First-principles data

According to vdW-DF2, AsH3 on W(110) precovered with 0.5 ML O in threefold hollow sites, (2×1) cell (undissociated, 0.88 molecules/nm²) (remark: not checked against measurements; at best metastable, as a reacted form is lower in r2SCAN+rVV10) has an adsorption energy, negative when adsorption is favourable of -0.41 eV. At the ωB97M-V without VV10//ωB97X-D3(BJ) level, gaseous Hf(NH2)2(NMe2)2 (name: diamidobis(dimethylamido)hafnium) (remark: not checked against measurements) shows a static electronic polarizability (α_xx + α_yy + α_zz)/3 of 19.6 Å³.